| crystal | space group | case | theory | E_vac − E_CBM [eV] |
|---|---|---|---|---|
| GaAl2PAs2 | Imm2 | (010) surface, 18.0 Å film | PBE+D3(BJ) | 4.25 |
| Nb2CO2Se | P21 | (100) face, 16.3 Å thin film | DFT (PBEsol) | 5.92 |